{"formula": "Sc2InS", "sg": "R-3m", "xc": "r²SCAN", "ΔEf [eV atom⁻¹]": -1.32}
{"formula": "CdMg2Se3", "sg": "#9", "xc": "HSE06", "ΔEf [eV atom⁻¹]": -1.19}